First-principles data

At the r²SCAN with HSE06 band edges level, a ScB2 contact to ZnSe(001) (remark: this method failed its lab check) shows an n-type Schottky barrier of 0.32 eV and a p-type Schottky barrier of 1.97 eV.